compound & space group & case & functional & result \\
\hline
Mg2InGa3O8 & R-3m & +1.6% biaxial strain in the (0001) plane, other dimensions held & DFT-r2SCAN & calculated minimum direct band gap 3.152 eV \\
AgTa2S4 & - & sheet & DFT-r2SCAN & calculated energy gap 0.00 eV \\
SnGe5N8 & R-3m & -0.8% biaxial strain in the (11-20) plane & DFT-PBEsol & conduction-band effective mass 0.20 m0 \\
scandium monogermanide & Fm-3m & - & DFT-PBEsol & near-Fermi-level density of states (DOS, window half-width ≈ 0.2 eV) 0.822 states/eV per atom; average electron speed at the Fermi level 5.330 10⁵ m/s \\